Simulation summary

Crystal	Symmetry	Case	Method	Calculated smallest valence-to-conduction band gap at the same k-point [eV]
Hf1 O4 Pb1	Cmmm	on the lattice of HfSnO4	DSH	4.033
wurtzite-derived Zn2PN3	-	+1% biaxial strain in the (010) plane	B1WC	4.732